Calculated properties

Calculations on a neutral Nb-on-W antisite (next to 4 V and 4 W) in NbVW2 intermetallic (F-43m) (32-atom cell, from the pure elements) with LAK (remark: doubtful: it includes the strain energy of another functional's geometry) yield a formation energy E_f of 0.54 eV.

Calculations on the (1 1 0) facet of FrAt (francium astatide) (Pm-3m) (13.2 Å film) with DFT (PBEsol) yield an ionisation energy of 4.74 eV.

With r²SCAN+D3(BJ)+SOC, we obtain for a Zr dopant on a Sc site in CaScZn4 intermetallic (F-43m) (1 in 4) an energy of substitution of 0.56 eV.

Calculations on a Mn dopant on a Fe site (site 2 of 3) in Fe7Ni intermetallic (P4/mmm) (1 in 28) with PBEsol+DMFT yield a largest paramagnetic-state d-shell local moment at long times of 0.956 Bohr magnetons and a largest instantaneous d-shell moment m_inst of 2.193 Bohr magnetons.